Calculated properties

SrPdCd2 (space group Cmcm)
functional: r2SCAN meta-GGA
elastic modulus c11: 82.2 GPa
elastic modulus c12: 32.5 GPa
elastic modulus c13: 55.1 GPa
elastic modulus c22: 66.2 GPa
elastic modulus c23: 28.6 GPa
elastic modulus c33: 75.0 GPa

hexagonal MnY4OS6 (space group No. 186)
functional: r2SCAN meta-GGA
site-averaged Mn spin moment (incl. induced contributions): 5 μ_B

monoclinic CuIr2La2 (space group No. 15)
functional: r2SCAN meta-GGA
partial DOS of La 5d states at EF per eV and La atom: 0.62
partial DOS of La 4f states at EF per eV and La atom: 0.057
partial DOS of Ir 5d states at EF per eV and Ir atom: 0.35
partial DOS of Cu 3d states at EF per eV and Cu atom: 0.14

monoclinic In3Cs2Cl5 (space group No. 12)
functional: r2SCAN+rVV10
me* along b: 0.47 m₀
effective electron mass at 10° to the c direction: 2.2 m₀
electron eff. mass (10° off the (100) normal): 5.4 m₀